p(2×2)-reconstructed Ge(100) slab (initially adsorbate-free, tilted dimers) with HBr added at an areal density of 0.8 nm⁻², recoil ejection of GeBr from the surface, COM kick to GeBr along the outward normal, E_recoil = 7.327 eV, 3 Ge-Ge bonds to slab, group's Ge at depth 2.23 Å from topmost atom, A_cell = 1.28 nm², T = 0 K, one run / r2SCAN molecular dynamics / GeBr restoring force (t = 181.19 fs) 0.49 eV/Å / GeBr restoring force (t = 225.19 fs) 0.43 eV/Å / GeBr restoring force (t = 275.79 fs) 0.24 eV/Å